When Pt3Te2Se [R32, rhombohedral] is calculated with PET-MAD-S 1.6 (machine-learned potential), the formation energy is -0.14 eV per atom.
We ran r2SCAN meta-GGA on a (110) slab of PtTa5 [C2/m, monoclinic] (6.3 Å slab) and found that its surface energy is 2.92 J/m².